Calculated properties

Mg3RhAg2 in P4/mmm by PBEsol+DMFT -> long-time d-shell moment in the paramagnet (maximum over sites) 0.030 μB, largest instantaneous d-electron local moment 0.943 μB, quasiparticle mass enhancement 1/Z 1.028